{"compound": "CaPtCu4", "space_group": "P-6m2", "system": "neutral Ca vacancy (V_Ca)", "method": "r2SCAN with the RPA's correction", "V_Ca formation energy (RPA-corrected) [eV]": 3.42}